DFT results

1. kesterite copper zinc silicon sulfide: DFT-r2SCAN bulk elastic modulus 87 GPa
2. WSe5 (P-1): r²SCAN+rVV10 calculated E_g^dir 1.20 eV
3. Y4Fe3CoB4 (Pmm2): DFT-r2SCAN (remark: the magnetic order is undecided) net magnetization 0.04 μB/atom
4. Li2Mn3GeO6 (P-31m): r²SCAN+U highest magnetic moment on any atom 3.85 μB, volume magnetization μ_0M 0.00 T, energy change from FM to the most stable non-FM ordering -249 meV per magnetic atom
5. Ge2TcO6 (P21/c): DFT-r2SCAN V/N 9.9 Å^3/atom
6. VWSn2 (I4mm): DFT-r2SCAN (remark: the magnetic order is undecided) highest magnetic moment on any atom 0.53 μB, volume magnetization μ_0M 0.00 T, abs((N_↑ − N_↓)/(N_↑ + N_↓)) at E_F 0.00 %, energy change from FM to the most stable non-FM ordering -1 meV per magnetic atom
7. Zn3TeS2 (Cc): DFT-r2SCAN V/N 22.3 Å^3/atom
8. Pt2TeO6 (P31m): DFT-r2SCAN calculated density 9.00 g/cc, formation energy ΔE_cp relative to the most competing phases 139 meV/atom, atomization energy per atom 4.04 eV atom⁻¹
9. Cs3RbPb2Sn2 (C2): HSE06 with spin-orbit coupling E_g (HSE06+SOC) 1.03 eV, valence-band-edge spin splitting calculated with HSE06 0.000 meV, linear spin-splitting coefficient at the valence band maximum (HSE06) 0.09 eV Å, Rashba contribution to the spin texture at the valence band edge (HSE06) 67 %, HSE06 VB-edge uniaxial spin fraction 60 %, HSE06-calculated overall uniaxial share of spin polarisation at the valence band edge 58 %
10. ThMn3Au2 (P6/mmm): LDA, by the generalised Bloch theorem energy lowering from the most stable collinear to a spiral spin structure, calculated with generalised Bloch boundary conditions 0.0 meV per magnetic atom
11. AgRuO(PO4) (Pnna): HSE06+D3 calculated energy gap 1.56 eV
12. Ca3TeSe2 (P6_3/mmc): DFT-r2SCAN net magnetization 0.00 μB/atom